Computed values

formula  symmetry  case  functional  result  experimental value
C14 VBe2  P63/mmc  no spin  DFT (r2SCAN)  crystal density 3.97 g cm⁻³; crystal binding energy relative to isolated atoms 4.33 eV per atom; density of states at the Fermi level 0.48 per eV per atom  VBe2 (P63/mmc): density 3.8 g/cm³
HgPtF6 (mercury platinum fluoride)  R-3  -  r2SCAN+rVV10  crystal density 7.76 g cm⁻³; formation energy with respect to competing phases -77 meV/atom; crystal binding energy relative to isolated atoms 3.13 eV per atom  density 7.55 g/cm³ (LiSbF6 type, powder)
CsCu4Se3 (cesium copper selenide)  P4/mmm  -  DFT (r2SCAN)  crystal density 6.14 g cm⁻³; formation energy with respect to competing phases 20 meV/atom; crystal binding energy relative to isolated atoms 3.44 eV per atom; density of states at the Fermi level 0.46 per eV per atom  -
Ce3ZrO8 (cerium zirconium oxide)  P4/mmm  -  DFT (r2SCAN)  crystal density 6.93 g cm⁻³; formation energy with respect to competing phases 48 meV/atom; crystal binding energy relative to isolated atoms 7.04 eV per atom  -